Calculated properties

r2SCAN+rVV10 run on Ru 5-mer on Si(111) with a complete CH3 termination of one CH3 on every top Si atom, lowest total energy among the structures sampled, no cluster-surface reaction (remark: this method missed its lab check) finished: formation energy per metal atom (reference: bulk metal) = 3.48 eV, per-atom atomization energy of the supported cluster, to free atoms and the bare surface = 3.19 eV
r2SCAN+rVV10 run on Ir cluster of 3 atoms on β-Si3N4(10-10) carrying 4.5 NH2/nm² and 4.5 NH/nm², lowest total energy among the structures sampled, no cluster-surface reaction (remark: this method missed its lab check; may include a change of the surface itself; rests on an intact structure that is metastable against reacting with the surface) finished: formation energy per metal atom (reference: bulk metal) = 3.43 eV, per-atom atomization energy of the supported cluster, to free atoms and the bare surface = 4.15 eV